| crystal | symmetry | system | functional | remark | result |
|---|---|---|---|---|---|
| gaseous IrF(CO)2 | - | name: dicarbonylfluoroiridium | ωB97X-D3(BJ) | - | Ir-F distance 1.900 Å; Ir-C distance (center to ligand) 1.816 Å; C-Ir-C angle 81 degrees; smallest C-Ir-F angle 138 degrees; largest C-Ir-F angle 141 degrees |
| chromium at the Σ7 (21-30)[0001] symmetric tilt grain boundary in hcp ruthenium | - | optimal segregation site, A = 0.61 nm² per solute atom | DFT-r2SCAN | - | shortest Cr-Ru distance from the solute 2.64 Å; Bader charge of the Cr solute 0.90 e; Hirshfeld magnetic moment of the Cr solute 3.12 μB; Voronoi volume of the Cr solute 16.9 Å³ |
| cubic scandium trialuminide | Pm-3m, No. 221 | Ru on the Sc site | PBEsol + defect scattering theory | not checked against measurements | residual resistivity in the dilute limit 30.8 μΩ cm per at.% |
| anatase TiO2 with 2 In for Ti and 2 interstitial Li in 8 formula units | - | lowest arrangement found, stress-free, space group P1, the ideal anatase cell's axes a ≤ b | DFT-PBEsol | the same calculation in r2SCAN+rVV10 missed its lab check | soft-mode frequency along a 70 cm-1; soft-mode frequency along b 233 cm-1; soft-mode frequency along c 372 cm-1; soft-mode share of the ionic permittivity along a 0.10; soft-mode share of the ionic permittivity along b 0.12; soft-mode share of the ionic permittivity along c 0.13 |
| dimerized Si(100) (2×1) with a monolayer of H, one on each dimer atom | - | Ru atom (in C7H10Ru; bonded to H and 5 C, and to 2 Si of the surface) of the adsorbed product of the step Si-H* + Ru(EtCp)(dmpd) → Si-Ru(EtCp)* + Hdmpd (dmpd = 2,4-dimethylpentadienyl), areal coverage of 0.85 per square nanometer | r2SCAN ΔSCF on r2SCAN+rVV10 geometries | not checked against measurements; the product may have lower forms; less sure, as electrons probably drifted into a level that the hole pulls down; less sure for a transition metal in a compound | core-level Ru 3d5/2 binding-energy shift (relative to Ru bonded to 10 C in gaseous Ru(EtCp)(dmpd)) -0.91 eV; final-state (screening) part of the Ru 3d5/2 shift (relative to Ru bonded to 10 C in gaseous Ru(EtCp)(dmpd)) -1.83 eV |
| low-density a-InGaZnO4 model with ρ = 4.75 g·cm⁻³ | - | O atom (bonded to 2 In and 1 Ga at 1.89 to 2.09 Å), sample 6, generated by quenching, no defect introduced | r2SCAN with semicore states | such values missed their lab check; a learned potential made the glass | quadrupole coupling C_Q of ¹⁷O 4.03 MHz |
| Al(111)/wz-Al0.67Sc0.33N(0001)/Al(111) heterostructure under short-circuit conditions | - | 8 cation planes thick, ordered alloy with zigzag chains of the rarer cation, fcc Al strained to fit the film, abrupt single-domain model, with 2/3 N added for each outermost cation at its top interface, polarized toward the top interface | r2SCAN+rVV10 | the same calculation in HSE06 missed its lab check; an electrode reconstructed | electron barrier (interface that the polarization points away from) 0.94 eV; electron barrier (interface that the polarization points toward) 0.98 eV; hole barrier (interface that the polarization points away from) 2.42 eV; hole barrier (interface that the polarization points toward) 2.38 eV |
| h-boron nitride | P6_3/mmc, No. 194 | Si in an interstitial position | DFT-HSE06 | a lower state may be missing; the host's gap may be too narrow; this method missed its lab check | transition level above valence band (-1/-2) 4.70 eV; transition level below conduction band (-1/-2) 0.82 eV |
| Mo(110) (clean surface) | - | C atom (bonded to 2 C and S, and to Mo of the surface) of intact adsorbed PhSH, areal coverage of 0.89 per square nanometer | RPBE ΔSCF on r2SCAN+rVV10 geometries | its lab check passed, but had no case like this; at best metastable, as a reacted form is lower | core-level C 1s binding energy (from the Fermi level, calibrated to one measured line) 284.73 eV |
| α-cristobalite SiO2(101) with 4.9 Q³ silanols/nm² | - | O atom (in C4H15HfN2O3Si; bonded to H and Hf; one of 2 alike) of the adsorbed product of the step Hf-O-H* + SiH(NMe2)3 → Hf-O-SiH(NMe2)2* + HNMe2 (earlier: HfCl4 binds at O-H and loses Cl as HCl, then H2O replaces the grafted group's Cl with OH, releasing HCl (three times)), areal coverage of 0.61 per square nanometer | r2SCAN ΔSCF on r2SCAN+rVV10 geometries | its lab check passed, but had no case like this; the product may have lower forms | core-level O 1s binding energy (from the vacuum level of the adsorbate-free surface, calibrated to one measured line) 537.59 eV; core-level O 1s binding-energy shift (relative to the substrate's own line) -0.38 eV; initial-state part of the O 1s shift (relative to the substrate's own line) -0.39 eV; final-state (screening) part of the O 1s shift (relative to the substrate's own line) 0.01 eV |
| Si dangling bond with two Si and one O back bonds near the interface of Si(001) with a HfO2/SiO2 stack | - | 0.6 Å into the Si from interface 1, the upper (001) face of Si against SiO2, total charge 0, reaction: Si-H + HF → Si-F + H2 | HISS | one path at one site in one model; not checked against measurements | energy of the initial state relative to the neutral passivated site alone and HF in the gas 0.63 eV; energy of the transition state relative to the neutral passivated site alone and HF in the gas 1.48 eV; energy of the final state relative to the neutral passivated site alone and HF in the gas -1.31 eV; reaction energy from separated reactants to separated products -1.07 eV |
| regular O atom near the interface of amorphous Al2O3 on ZnO(11-20) | - | 2.1 Å into the amorphous Al2O3 from interface 1, total charge +1, reaction: O-H → H on another O, sought towards the channel's middle | DFT-r2SCAN | one path at one site in one model; the bonds that change differ from those named; only H's modes are counted; not checked against measurements | zero-point correction to the forward barrier (with hydrogen) -0.104 eV; zero-point correction to the forward barrier (with deuterium) -0.074 eV; zero-point correction to the reverse barrier (with hydrogen) -0.141 eV; zero-point correction to the reverse barrier (with deuterium) -0.100 eV; zero-point correction to the reaction energy (with hydrogen) 0.037 eV; zero-point correction to the reaction energy (with deuterium) 0.026 eV |